First-principles data

CaH₂P₂O₇ (C2/c) by r2SCAN meta-GGA -> bulk modulus 51 GPa
intermetallic SrAgSn (Pnma) by r2SCAN meta-GGA -> bulk modulus 49 GPa
dysprosium nickel phosphide (DyNi₅P₂) (Immm) by r2SCAN meta-GGA -> bulk modulus 179 GPa
lithium lead fluoride (LiPbF₃) (R3c) by r2SCAN meta-GGA -> bulk modulus 42 GPa
Sr3MgV12O32 (C2/m) by r²SCAN+U -> bulk modulus 66 GPa
C15 ZrW₂ by r²SCAN+rVV10 -> bulk modulus 226 GPa
CaFe2(PO4)2 (P21/c) by r²SCAN+U -> bulk modulus 89 GPa
orthorhombic LaTiO₃ (Pnma) by r²SCAN+rVV10 -> bulk modulus 173 GPa
sodium barium tungsten arsenide (Na₁₅Ba₁₂WAs₁₆) (P1) by r²SCAN+rVV10 -> bulk modulus 31 GPa
double perovskite Sr₂InTaO₆ by r2SCAN meta-GGA -> bulk modulus 161 GPa
intermetallic Th₃Pt₄Zn₄ (Immm) by r²SCAN+rVV10 -> bulk modulus 135 GPa
forsterite (Mg₂SiO₄) (Pnma) by r2SCAN meta-GGA -> bulk modulus 132 GPa [measured: bulk modulus 129.5 GPa (forsterite (olivine), single crystal, 298 K, adiabatic)]
Eu3In (P63/mmc) by r²SCAN+rVV10 -> bulk modulus 27 GPa
lithium tantalum tungsten oxide (Li₈Ta₇WO₂₄) (P1) by r2SCAN meta-GGA -> bulk modulus 85 GPa
Dy2CdTe4 (Fd-3m) by r2SCAN meta-GGA -> bulk modulus 45 GPa
intermetallic Mg₅Pd₆Bi (Cmmm) by r2SCAN meta-GGA -> bulk modulus 103 GPa